| Formula | Symmetry | Method | Remark | Highest Γ-point phonon frequency [cm^-1] |
|---|---|---|---|---|
| ScNb2Zn6 | P6/mmm | PET-OMat-S (machine-learned potential) | without LO-TO splitting | 248 |